First-principles data

Task: estimate the r2SCAN result for tetragonal Cr4La2Si3GeC2 (space group I4mm, tetragonal) (remark: doubtful: the cell and its end members may not have kept one structure).
Answer: mixing enthalpy with respect to P4/mmm LaCr2Si2C and P4/mmm LaCr2Ge2C -42.58 meV atom⁻¹